DFT results

| Compound | Functional | Remark | Result |
|---|---|---|---|
| hexagonal TaB2 (10-11) on top of cubic SrCl2 (111) | r²SCAN+rVV10 | - | shortest distance across 2.67 Å; interface dipole 0.561 eV |
| tetragonal W5Si3 (100) on top of cubic TiN (100) | r²SCAN+rVV10 | - | work of separation 1.80 J/m²; shortest distance across 2.13 Å; contact potential 1.65 eV |
| Pmn21 Cu2ZnSiS4(010) on Cmcm CaPtO3(010) | r²SCAN+rVV10 with HSE06 band edges | - | valence offset (film less substrate) -1.58 eV; conduction offset (film less substrate) -1.99 eV |
| hexagonal InGaO3 (11-20)/tetragonal BaTiO3 (110) interface | r²SCAN+rVV10 with HSE06 band edges | - | valence offset (film less substrate) -0.582 eV; conduction offset (film less substrate) -0.569 eV |
| 2D heterostructure ScOBr/PtO2 | r²SCAN+rVV10 | - | binding energy 12.5 meV/Å²; spacing 3.03 Å; interface dipole -0.0657 eV |
| cubic BaZrO3 (100)/cubic Si (100) interface | r²SCAN+rVV10 with HSE06 band edges | - | valence offset (film less substrate) -3.16 eV; conduction offset (film less substrate) 0.403 eV |
| C2/m CoGe(100) on P63/mmc GaSe(0001) | r²SCAN+rVV10 with HSE06 band edges | this method failed a lab check: a barrier's change between two metals on one substrate | electron barrier 0.661 eV; hole barrier 1.13 eV |
| Hf3Sn on amorphous HfO2 | r2SCAN | a learned potential made the glass; this method failed a lab check: effective work function on HfO₂ | effective work function 3.53 eV |
| cubic Mg2Sn (110) on top of cubic KBr (100) | r²SCAN+rVV10 | - | work of separation 0.345 J/m²; shortest distance across 2.75 Å; interface dipole 2.22 eV |
| trigonal TiS2 (0001)/orthorhombic SnS (100) interface | r²SCAN+rVV10 with HSE06 band edges | - | valence offset (film less substrate) -0.185 eV; conduction offset (film less substrate) -0.800 eV |
| tetragonal PbTiO3 (100) on top of cubic BaZrO3 (110) | r²SCAN+rVV10 | - | work of separation 2.10 J/m²; shortest distance across 1.84 Å; interface dipole -0.279 eV |
| orthorhombic InGaN2 (100) [wurtzite (11-20)]/rhombohedral Ba3Nb2O8 (0001) interface | r²SCAN+rVV10 with HSE06 band edges | - | valence offset (film less substrate) 2.76 eV; conduction offset (film less substrate) -1.83 eV |